First-principles data

[DFT-r2SCAN] monoclinic Li2S3Te (0 1 0) surface [P21/c, No. 14], 5.7 Å film: electron affinity χ = 3.6 eV